Simulation summary

According to GGA-PBE, MnFeC2O6 (R-3) has a computed Eg of 0.00 eV.